Formula & System & Method & Remark & Result \\
\hline
amorphous 5:1:6 indium-gallium-zinc oxide & Zn atom (bonded to 5 O; 3.93 Å from the defect) at an O vacancy (charge 0; the missing O was bonded to 2 In and 2 Zn; nearest metals In at 1.6 Å, Zn at 1.8 Å, Zn at 2.1 Å, In at 2.3 Å and Ga at 3.7 Å) & HSE06 on r2SCAN geometries & such values missed their lab check; a learned potential made the glass & ⁶⁷Zn NMR quadrupolar coupling parameter C_Q -25.7 MHz \\
amorphous In-Ga-Zn oxide (In:Ga:Zn = 1:1:2) & Zn atom (bonded to 4 O at 1.91 to 2.04 Å), defect-free, quenched sample 5 & HSE06 on r2SCAN geometries & such values missed their lab check; a learned potential made the glass & ⁶⁷Zn NMR quadrupolar coupling parameter C_Q -13.6 MHz \\
a-InGaZnO4 (low density, 5.53 g/cc) & Zn atom (bonded to 4 O at 1.94 to 2.14 Å), sample 5, generated by quenching, no defect introduced & HSE06 on r2SCAN geometries & such values missed their lab check; a learned potential made the glass & ⁶⁷Zn NMR quadrupolar coupling parameter C_Q -20.0 MHz \\
amorphous In-Zn oxide (In:Zn = 2:1) & Zn atom (neighbours O at 1.91, 1.92 and 2.02 Å; H at 1.74 Å; nearest metal In at 3.12 Å; 1.74 Å from the defect) at an O vacancy holding one H (charge -1; as H on metal; the missing O was bonded to 3 In and 1 Zn; nearest metals Zn at 1.8 Å, In at 1.8 Å, In at 2.2 Å, Zn at 2.9 Å and In at 3.2 Å) & LAK on r2SCAN geometries & such values missed their lab check; a learned potential made the glass; it may ionize in a larger cell; metals trap two of the electrons, and in HSE06 such forms are almost never as stable as charge +1 & ⁶⁷Zn NMR quadrupolar coupling parameter C_Q -20.1 MHz; asymmetry parameter of the nuclear quadrupole interaction 0.67 \\
amorphous 4:2:3 indium-gallium-zinc oxide & Zn atom (bonded to 4 O at 1.89 to 2.09 Å), sample 6, generated by quenching, no defect introduced & DFT (r2SCAN) & such values missed their lab check; a learned potential made the glass & ⁶⁷Zn NMR quadrupolar coupling parameter C_Q 19.6 MHz; asymmetry parameter of the nuclear quadrupole interaction 0.54 \\
amorphous 3:2:1 indium-gallium-zinc oxide & Zn atom (bonded to 5 O; 3.48 Å from the defect) at an O vacancy (charge 0; the missing O was bonded to 3 In and 1 Ga; nearest metals In at 1.4 Å, Ga at 2.1 Å, In at 2.3 Å, In at 2.6 Å and Zn at 3.3 Å) & HSE06 on r2SCAN geometries & such values missed their lab check; a learned potential made the glass; it may ionize in a larger cell & ⁶⁷Zn NMR quadrupolar coupling parameter C_Q 17.9 MHz \\
amorphous 1:1:4 indium-gallium-zinc oxide & Zn atom (bonded to 4 O at 1.91 to 2.04 Å) (the higher in coupling of 2 such), sample 3, generated by quenching, no defect introduced & DFT (r2SCAN) & such values missed their lab check; a learned potential made the glass & ⁶⁷Zn NMR quadrupolar coupling parameter C_Q 19.6 MHz; asymmetry parameter of the nuclear quadrupole interaction 0.38 \\
amorphous In-Zn-O with In:Zn = 1:1 & Zn atom (bonded to 5 O; to 4 O without the defect; 2.11 Å from the defect) at an O vacancy holding one H (charge +1; as H on metal; the missing O was bonded to 1 In and 3 Zn; nearest metals Zn at 1.9 Å, Zn at 2.0 Å, Zn at 2.1 Å, Zn at 2.7 Å and In at 3.0 Å) & DFT (r2SCAN) & such values missed their lab check; a learned potential made the glass; includes a lasting rearrangement of the glass & ⁶⁷Zn NMR quadrupolar coupling parameter C_Q 34.9 MHz; asymmetry parameter of the nuclear quadrupole interaction 0.58 \\
amorphous In-Zn-O with In:Zn = 1:3 & Zn atom (bonded to 4 O at 1.91 to 2.13 Å), sample 3, generated by quenching, no defect introduced & LAK on r2SCAN geometries & such values missed their lab check; a learned potential made the glass & ⁶⁷Zn NMR quadrupolar coupling parameter C_Q 20.8 MHz \\
amorphous Ga-Zn-O with Ga:Zn = 1:2 & Zn atom (bonded to 5 O at 1.94 to 2.15 Å), sample 2, generated by quenching, no defect introduced & r2SCAN with semicore states & such values missed their lab check; a learned potential made the glass & ⁶⁷Zn NMR quadrupolar coupling parameter C_Q -16.7 MHz \\
amorphous 1:3:6 indium-gallium-zinc oxide & Zn atom (neighbours O at 1.98, 2.00 and 2.05 Å; H at 1.62 Å; nearest metal Zn at 3.00 Å; 1.62 Å from the defect) at an O vacancy holding one H (charge -1; as H on metal; the missing O was bonded to 1 Ga and 2 Zn; nearest metals Ga at 1.5 Å, Zn at 1.7 Å, Zn at 1.8 Å, Zn at 2.7 Å and Ga at 3.3 Å) & HSE06 on r2SCAN geometries & such values missed their lab check; a learned potential made the glass; metals trap two of the electrons, and in HSE06 such forms are almost never as stable as charge +1 & ⁶⁷Zn NMR quadrupolar coupling parameter C_Q 18.3 MHz; asymmetry parameter of the nuclear quadrupole interaction 0.44 \\
amorphous 2:1:2 indium-gallium-zinc oxide & Zn atom (bonded to 4 O at 1.91 to 2.19 Å), sample 3, generated by quenching, no defect introduced & r2SCAN with semicore states & such values missed their lab check; a learned potential made the glass & ⁶⁷Zn NMR quadrupolar coupling parameter C_Q 35.8 MHz \\